* CuRh3Al4 (Im-3m): HISS density of states N(E) averaged over approximately EF ± 0.4 eV 0.325 states/eV per atom, largest normal-mode wavenumber at the simulation cell's Brillouin-zone center 338.2 cm^-1
* SrZn2Al2 (Fmmm): HSE06 density of states N(E) averaged over approximately EF ± 0.4 eV 0.338 states/eV per atom
* tetragonal ordered Hf₂.₅Zr₀.₅Rh₂Cu (I4/mmm, tetragonal): PBEsol density of states N(E) averaged over approximately EF ± 0.4 eV 0.771 states/eV per atom, largest normal-mode wavenumber at the simulation cell's Brillouin-zone center 188.9 cm^-1, ΔE_mix vs. P4/mmm Hf₃Rh₂Cu and P4/mmm Zr₃Rh₂Cu 5.890 meV atom⁻¹
* tetragonal ordered Ge₀.₅Si₀.₅NbSb (P4̄m2, tetragonal): optB88-vdW density of states N(E) averaged over approximately EF ± 0.4 eV 0.244 states/eV per atom